DFT results

formula & space group & method & result \\
\hline
Ca3InP3 & Pnma & r²SCAN & rms displacement at 298 K (P, a) 0.093 Å; rms displacement at 298 K (P, b) 0.088 Å; rms displacement at 298 K (P, c) 0.103 Å \\
Ba2Bi2O2Se3 & C2/m & r²SCAN+rVV10 & rms displacement at 298 K (Ba, a) 0.101 Å; rms displacement at 298 K (Ba, b) 0.097 Å; rms displacement at 298 K (Ba, c) 0.107 Å; rms displacement at 298 K (Bi, a) 0.108 Å; rms displacement at 298 K (Bi, b) 0.099 Å; rms displacement at 298 K (Bi, c) 0.098 Å \\
Ba3Al2Ge2 & Immm & r²SCAN & rms displacement at 298 K (Ge, a) 0.092 Å; rms displacement at 298 K (Ge, b) 0.125 Å; rms displacement at 298 K (Ge, c) 0.105 Å \\
CoCr2SeS3 & Imm2 & r²SCAN & rms displacement at 298 K (Se, a) 0.074 Å; rms displacement at 298 K (Se, b) 0.080 Å; rms displacement at 298 K (Se, c) 0.077 Å; rms displacement at 298 K (S, a) 0.079 Å; rms displacement at 298 K (S, b) 0.077 Å; rms displacement at 298 K (S, c) 0.079 Å \\
LaTiAsO2 & Cmcm & r²SCAN & rms displacement at 298 K (La, a) 0.063 Å; rms displacement at 298 K (La, b) 0.063 Å; rms displacement at 298 K (La, c) 0.070 Å; rms displacement at 298 K (Ti, a) 0.098 Å; rms displacement at 298 K (Ti, b) 0.060 Å; rms displacement at 298 K (Ti, c) 0.078 Å \\
MgCrO4 & Cmcm & r²SCAN & rms displacement at 298 K (O, a) 0.091 Å; rms displacement at 298 K (O, b) 0.095 Å; rms displacement at 298 K (O, c) 0.096 Å \\
Sr2Ca2SbAsO & I4mm & r²SCAN+rVV10 & rms displacement at 298 K (As, c) 0.090 Å; rms displacement at 298 K (As, perpendicular to c) 0.093 Å; rms displacement at 298 K (O, c) 0.121 Å; rms displacement at 298 K (O, perpendicular to c) 0.080 Å \\
Y2MoO6 & I4_1/acd & r²SCAN & rms displacement at 298 K (Y, c) 0.071 Å; rms displacement at 298 K (Y, perpendicular to c) 0.069 Å; rms displacement at 298 K (Mo, c) 0.061 Å; rms displacement at 298 K (Mo, perpendicular to c) 0.099 Å; rms displacement at 298 K (O, c) 0.095 Å; rms displacement at 298 K (O, perpendicular to c) 0.098 Å \\
güggenite (Cu2MgO3) & - & r²SCAN & rms displacement at 298 K (Cu, a) 0.062 Å; rms displacement at 298 K (Cu, b) 0.073 Å; rms displacement at 298 K (Cu, c) 0.089 Å; rms displacement at 298 K (Mg, a) 0.064 Å; rms displacement at 298 K (Mg, b) 0.081 Å; rms displacement at 298 K (Mg, c) 0.077 Å \\
Rb2Sn2O3 & R-3m & r²SCAN & rms displacement at 298 K (Rb, c) 0.145 Å; rms displacement at 298 K (Rb, perpendicular to c) 0.128 Å; rms displacement at 298 K (Sn, c) 0.112 Å; rms displacement at 298 K (Sn, perpendicular to c) 0.098 Å; rms displacement at 298 K (O, c) 0.199 Å; rms displacement at 298 K (O, perpendicular to c) 0.125 Å \\
Sr5Cr3O12F & P2_1 & r²SCAN+U & rms displacement at 298 K (O, a) 0.128 Å; rms displacement at 298 K (O, b) 0.117 Å; rms displacement at 298 K (O, c) 0.129 Å; rms displacement at 298 K (F, a) 0.109 Å; rms displacement at 298 K (F, b) 0.222 Å; rms displacement at 298 K (F, c) 0.109 Å \\
Rb2Hg(SeO3)2 & R-3m & r²SCAN & rms displacement at 298 K (O, c) 0.154 Å; rms displacement at 298 K (O, perpendicular to c) 0.153 Å \\
Bi4Ti3O12 & Cc & r²SCAN & rms displacement at 298 K (Bi, a) 0.106 Å; rms displacement at 298 K (Bi, b) 0.096 Å; rms displacement at 298 K (Bi, c) 0.089 Å; rms displacement at 298 K (Ti, a) 0.082 Å; rms displacement at 298 K (Ti, b) 0.072 Å; rms displacement at 298 K (Ti, c) 0.069 Å \\
SrScSi4N7 & P6_3mc & r²SCAN & rms displacement at 298 K (Sr, c) 0.080 Å; rms displacement at 298 K (Sr, perpendicular to c) 0.082 Å; rms displacement at 298 K (Sc, c) 0.057 Å; rms displacement at 298 K (Sc, perpendicular to c) 0.059 Å; rms displacement at 298 K (Si, c) 0.052 Å; rms displacement at 298 K (Si, perpendicular to c) 0.053 Å \\
Ca5Si3 & I4/mcm & r²SCAN & rms displacement at 298 K (Ca, c) 0.122 Å; rms displacement at 298 K (Ca, perpendicular to c) 0.104 Å; rms displacement at 298 K (Si, c) 0.109 Å; rms displacement at 298 K (Si, perpendicular to c) 0.094 Å \\
MnNb2O6 & Pbcn & r²SCAN+U & rms displacement at 298 K (O, a) 0.082 Å; rms displacement at 298 K (O, b) 0.082 Å; rms displacement at 298 K (O, c) 0.078 Å \\
ZrNF & P21/c & r²SCAN & rms displacement at 298 K (F, a) 0.084 Å; rms displacement at 298 K (F, b) 0.111 Å; rms displacement at 298 K (F, c) 0.114 Å \\
Ba2SrTe3 & P-3m1 & r²SCAN+rVV10 & rms displacement at 298 K (Ba, c) 0.111 Å; rms displacement at 298 K (Ba, perpendicular to c) 0.108 Å; rms displacement at 298 K (Sr, c) 0.111 Å; rms displacement at 298 K (Sr, perpendicular to c) 0.111 Å; rms displacement at 298 K (Te, c) 0.110 Å; rms displacement at 298 K (Te, perpendicular to c) 0.109 Å \\
In2TiO5 & Pnma & r²SCAN & rms displacement at 298 K (O, a) 0.085 Å; rms displacement at 298 K (O, b) 0.075 Å; rms displacement at 298 K (O, c) 0.080 Å \\
Pr2ZrS5 & Pnma & r²SCAN & rms displacement at 298 K (Pr, a) 0.087 Å; rms displacement at 298 K (Pr, b) 0.073 Å; rms displacement at 298 K (Pr, c) 0.083 Å; rms displacement at 298 K (Zr, a) 0.078 Å; rms displacement at 298 K (Zr, b) 0.077 Å; rms displacement at 298 K (Zr, c) 0.074 Å \\
LiBaZr2F11 & I4/m & r²SCAN & rms displacement at 298 K (Li, c) 0.131 Å; rms displacement at 298 K (Li, perpendicular to c) 0.128 Å; rms displacement at 298 K (Ba, c) 0.091 Å; rms displacement at 298 K (Ba, perpendicular to c) 0.106 Å; rms displacement at 298 K (Zr, c) 0.079 Å; rms displacement at 298 K (Zr, perpendicular to c) 0.072 Å \\
M-TbTaO4 & - & r²SCAN & rms displacement at 298 K (O, a) 0.077 Å; rms displacement at 298 K (O, b) 0.075 Å; rms displacement at 298 K (O, c) 0.078 Å \\
BaMg2FeH8 & P-3m1 & r²SCAN & rms displacement at 298 K (Ba, c) 0.088 Å; rms displacement at 298 K (Ba, perpendicular to c) 0.091 Å; rms displacement at 298 K (Mg, c) 0.093 Å; rms displacement at 298 K (Mg, perpendicular to c) 0.093 Å; rms displacement at 298 K (Fe, c) 0.080 Å; rms displacement at 298 K (Fe, perpendicular to c) 0.067 Å \\
SrLaMo2O8 & I-4 & r²SCAN+U & rms displacement at 298 K (O, c) 0.105 Å; rms displacement at 298 K (O, perpendicular to c) 0.104 Å \\
Na3FeS3 & P21/c & r²SCAN & rms displacement at 298 K (Na, a) 0.166 Å; rms displacement at 298 K (Na, b) 0.148 Å; rms displacement at 298 K (Na, c) 0.165 Å; rms displacement at 298 K (Fe, a) 0.116 Å; rms displacement at 298 K (Fe, b) 0.116 Å; rms displacement at 298 K (Fe, c) 0.112 Å \\
Ca2NbWO6 & P2_1/c & r²SCAN+U & rms displacement at 298 K (W, a) 0.053 Å; rms displacement at 298 K (W, b) 0.051 Å; rms displacement at 298 K (W, c) 0.054 Å; rms displacement at 298 K (O, a) 0.082 Å; rms displacement at 298 K (O, b) 0.082 Å; rms displacement at 298 K (O, c) 0.084 Å \\
Ba2MgBi2 & Cmc2_1 & r²SCAN+rVV10 & rms displacement at 298 K (Ba, a) 0.115 Å; rms displacement at 298 K (Ba, b) 0.129 Å; rms displacement at 298 K (Ba, c) 0.138 Å; rms displacement at 298 K (Mg, a) 0.113 Å; rms displacement at 298 K (Mg, b) 0.129 Å; rms displacement at 298 K (Mg, c) 0.141 Å \\
K3NdAs2S8 & C2/c & r²SCAN+rVV10 & rms displacement at 298 K (As, a) 0.125 Å; rms displacement at 298 K (As, b) 0.127 Å; rms displacement at 298 K (As, c) 0.134 Å; rms displacement at 298 K (S, a) 0.145 Å; rms displacement at 298 K (S, b) 0.156 Å; rms displacement at 298 K (S, c) 0.146 Å \\
K3PuO4(OH)2·2H2O & P2_1/c & r²SCAN & rms displacement at 298 K (O, a) 0.133 Å; rms displacement at 298 K (O, b) 0.142 Å; rms displacement at 298 K (O, c) 0.129 Å; rms displacement at 298 K (H, a) 0.170 Å; rms displacement at 298 K (H, b) 0.173 Å; rms displacement at 298 K (H, c) 0.176 Å \\
Sr2LaBiO6 & R-3 & r²SCAN & rms displacement at 298 K (Sr, c) 0.122 Å; rms displacement at 298 K (Sr, perpendicular to c) 0.095 Å; rms displacement at 298 K (La, c) 0.079 Å; rms displacement at 298 K (La, perpendicular to c) 0.074 Å; rms displacement at 298 K (Bi, c) 0.066 Å; rms displacement at 298 K (Bi, perpendicular to c) 0.061 Å \\
CdSb2 & I4_122 & r²SCAN+rVV10 & rms displacement at 298 K (Cd, c) 0.126 Å; rms displacement at 298 K (Cd, perpendicular to c) 0.175 Å; rms displacement at 298 K (Sb, c) 0.119 Å; rms displacement at 298 K (Sb, perpendicular to c) 0.119 Å \\
Tl2Nb3Br9 & C2/m & r²SCAN+rVV10 & rms displacement at 298 K (Tl, a) 0.179 Å; rms displacement at 298 K (Tl, b) 0.191 Å; rms displacement at 298 K (Tl, c) 0.192 Å; rms displacement at 298 K (Nb, a) 0.115 Å; rms displacement at 298 K (Nb, b) 0.120 Å; rms displacement at 298 K (Nb, c) 0.115 Å \\